{"formula": "amorphous InGaZnO4 quenched at 3 K/ps", "case": "O atom (bonded to 1 In, 1 Ga and 1 Zn; 3.40 Å from the defect) at interstitial H (charge -1; as H on metal; nearest metals Zn at 1.7 Å, Ga at 1.8 Å, Ga at 3.0 Å, Zn at 3.3 Å and Ga at 3.3 Å)", "xc": "HSE06 on r²SCAN geometries", "remark": "such values missed their lab check; a learned potential made the glass; usually not the lowest form at this charge; includes a lasting rearrangement of the glass", "¹⁷O quadrupole coupling constant (C_Q) [MHz]": 5.67}